First-principles data

Formula	Space group	System	experiment	Theory	Remark	Electron effective mass [mₑ]
Ge2SbAsTe5	P3m1	-	-	GLLB-SC	-	0.09
Na2SnBr3I3	Fmm2	-	-	DFT-LDA	doubtful: it relaxed to a cell whose proportions differ from the given one's by over 8%	0.27
MgCdGe2P4	#82	(001) biaxial strain, ε = +2.4%	-	revTPSS	-	0.22
PbSi2C3	#44	ε_[010] = +1.6%, uniaxial	-	GGA-PBE	-	0.29
MgZn4O5	#119	-	-	WC	-	0.19
Sc5In2N7	#12	-	-	GGA-PBEsol	-	0.38
ZnCdSc4O8	F-43m	-	-	DFT-LDA	-	0.38
ScInAlGaO6	#146	biaxially strained by -2.25% in the (0001) plane, cell otherwise fixed	-	vdW-DF	-	0.38
NaAgSe	#139	-	-	GGA-PBE	-	0.35
Mg4Si3GeN8	P1	-	-	r²SCAN	-	0.34
lithium metagallate	#123	ε_[001] = +1.6%, uniaxial	-	PW91	-	0.19
SiGeAs2O	P21	-	-	GGA-PBEsol	-	0.31
InGaAl2Sb4	#111	-	-	GGA-PBEsol	-	0.12
monoclinic hafnium(IV) oxide	-	(001) biaxial strain, ε = +1%	-	GGA-PBE	-	1.50
PbWO5	Pm	-	-	GGA-PBE	-	0.42
titanium orthosilicate	#5	(010) biaxial strain, ε = -1%	-	WC	doubtful	1.94
Bi5SbSe4Te5	#8	(001) biaxial strain, ε = -2.4%	-	PBE+D3(BJ)	-	0.25
SrCaTiO4	#107	(001) biaxial strain, ε = -3%	-	DFT-LDA	doubtful	0.53
Cd2SeS	#115	ε_[100] = +2%, uniaxial	-	GGA-PBEsol	-	0.08
Hg4GaVO8	#22	-	-	vdW-DF-C09	doubtful: the differences between the cells may be largely numerical noise or rounding	0.40
K2CdZnSb2	#187	-	-	r²SCAN	doubtful: the gap is so narrow that the bands may be inverted	0.05
InGa2P3	#119	ε_[100] = -3.6%, uniaxial	-	rVV10	-	0.09
Ba2SrTi3O9	#6	(001) biaxial strain, ε = +0.8%	-	GGA-PBE	-	0.83
YGaO3	#12	-	-	DFT-LDA	-	0.39
MgZnO2	#166	-	-	r2SCAN+rVV10	-	0.31
Hf2SnSiO8	#119	(100) biaxial strain, ε = +2%	-	r²SCAN	-	0.60
ZrTiGe4O12	#5	+1.2% shear, axes [001] and [010]	-	GGA-PBE	doubtful	1.73
InGa3Al2N6	#8	-	-	r²SCAN	-	0.22
KCdLuH6	#156	-	-	optB86b-vdW	-	0.39
SiO2	P1	+1% biaxial strain in the (001) plane	SiO2 (amorphous): electron mass 0.5 m_e (film, tunnelling effective mass, thermally grown thin oxide, Fowler-Nordheim tunnelling)	DFT-LDA	-	2.29
CsRbZrF6	#156	-	-	GGA-PBEsol	-	3.22
Ga2Al5BN8	#156	-	-	PW91	-	0.31